{"compound": "monoclinic GaAl5 (100)", "space_group": "No. 12", "system": "6.0 Å film", "method": "GGA-PBE", "vacuum work function [eV]": 4.63}
{"compound": "monoclinic NbW6 (110)", "space_group": "No. 12", "system": "13.2 Å film", "method": "GGA-PBE", "vacuum work function [eV]": 4.56}
{"compound": "hexagonal iron monoantimonide (11-20)", "space_group": "No. 194", "system": "4.0 Å film", "method": "GGA-PBEsol", "vacuum work function [eV]": 4.35}
{"compound": "monoclinic HfSnS2Se2", "space_group": "No. 6", "system": "two-dimensional crystal, 1 layer", "method": "HSEsol", "remark": "doubtful: the run may have ended in a false, metastable or unconverged electronic or spin state", "vacuum work function [eV]": 6.42}
{"compound": "germanium telluride", "system": "antimony-for-germanium substitution in a sheet, 12.5% Sb", "method": "r²SCAN", "vacuum work function [eV]": 3.63}
{"compound": "monoclinic ordered NiGe0.5Si0.5 (001)", "space_group": "No. 11", "system": "11.3 Å film", "method": "GGA-PBEsol", "vacuum work function [eV]": 4.50}
{"compound": "LuScSbBi", "system": "slab model of the (11-20) surface, about 9 Å thick", "method": "GGA-PBE", "vacuum work function [eV]": 4.04}
{"compound": "monoclinic TiSnSe4", "space_group": "No. 10", "system": "two-dimensional crystal, 4 layers", "method": "GGA-PBE", "vacuum work function [eV]": 5.62}